compound & symmetry & theory & ΔH$_{f}$ [eV per atom] \\
\hline
Cu2ZnGe2 & P63/mmc & r2SCAN meta-GGA & 0.10 \\